Calculated properties

Compound; Space group; Case; Theory; Result
Ge₄Si₃Sn₅; Cm; Bi atom occupying a Sn lattice site (next to 1 Ge and 3 Sn), 1 of 15 replaced; SG4; electronic density of states near the Fermi level (within about 0.4 eV) 0.234 states/eV per atom
CaMnCl₆ (calcium manganese chloride); C2; 2D slab, number of layers: 1; HISS; electron affinity χ 6.33 eV
bixbyite yttrium(III) oxide; -; Au atom occupying an Y lattice site (site 1 of 2), 1 of 16 replaced; DFT-LDA; "net spin magnetization integrated over the cell 1.998 μB; largest local spin magnetic moment μ_spin 0.816 μB"
NaLiZnO₂ (sodium lithium zinc oxide); C2/m; Mg atom occupying a Li lattice site, 1 of 6 replaced; DFT (PBEsol); "theoretical maximum bandgap in the neighbourhood of the Fermi energy 1.383 eV; theoretical E_LUMO − E_HOMO 0.000 eV"